Calculations on CH3CH* → CH3C* + H* on Si/Ti-terminated Ti5Si3(0001) with harmonic transition-state theory on r2SCAN+rVV10//rev-vdW-DF2 (remark: the same calculation in rev-vdW-DF2 missed its lab check on barriers; run without spin, with rev-vdW-DF2's change with spin added; the program warned about an electronic state) yield a base-10 logarithm of the forward reaction rate constant in s⁻¹ at 200 °C of 8.7, a base-10 logarithm of the forward reaction rate constant in s⁻¹ at 300 °C of 9.4, a base-10 logarithm of the forward reaction rate constant in s⁻¹ at 400 °C of 9.9 and a base-10 logarithm of the per-site reverse rate constant in s⁻¹ at 300 °C and unit coverages of -1.2.

Calculations on H* on F-precovered, Si-terminated tetragonal WSi2(112) (16.9 F/nm²) (1.24 nm² cell) with r2SCAN+rVV10//rev-vdW-DF2 (remark: the same calculation in rev-vdW-DF2 missed its lab check on clean surfaces; the surface itself rearranges; the layer rearranges into a lower form than its reference; the layer has a lower arrangement that the search missed; may include a further rebuilding of the surface) yield a formation energy referenced to gas-phase H2 of -0.45 eV and an adsorption energy penalty vs. the clean surface (positive = weaker binding) of 0.23 eV.

Calculations on Mg on Hf's site next to S on O's site in monoclinic HfO2 in P21/c (charge +1, spin 1/2, on the O site with 3 Hf at a mean 2.08 Å, about C1 symmetry, nucleus: O with 1 S at 1.61 Å, 2 Hf at 2.15 to 2.31 Å and 1 Mg at 2.47 Å, 1.61 Å from the atom with the most spin) with PBEsol on HSE06 geometries (remark: this charge is never the stable one) yield a ¹⁷O A_iso of -7.13 MHz, a uniaxial hyperfine constant b of the oxygen-17 nucleus (A∥ = a + 2b) of -18.7 MHz, an electric quadrupole interaction constant eQV_zz/h of O-17 of -8.11 MHz and a Voronoi spin population of the atom of 0.111 electrons.

With r2SCAN, we obtain for a Ga atom (bonded to 5 O; 3.42 Å from the defect) at an O vacancy holding one H (charge -1; as H on metal; the missing O was bonded to 3 Ga; nearest metals Ga at 1.7 Å, Ga at 1.8 Å, Ga at 2.2 Å, In at 3.2 Å and Ga at 3.4 Å) in amorphous In-Ga oxide (In:Ga = 1:5) (remark: not checked against measurements; a learned potential made the glass; metals trap two of the electrons, and in HSE06 such forms are almost never as stable as charge +1; without the cell's charged background, about 0.2 eV higher per unit of positive charge; with the core hole its sign may differ) an initial-state Ga 1s core-level binding energy shift relative to the Ga average in the defect-free film of 0.24 eV and an initial-state Ga 1s core-level shift (CLS) from the same atom's binding energy in the pristine structure of 0.12 eV.